Computed values

compound & symmetry & method & remark & energy of mixing from Gd3GaO and Gd3GaC in the Pm-3m structure [meV/atom] \\
\hline
Ga2Gd6CO & Fm-3m, no. 225 & HSE06 & doubtful: the cell and its end members may not have kept one structure & -65.20 \\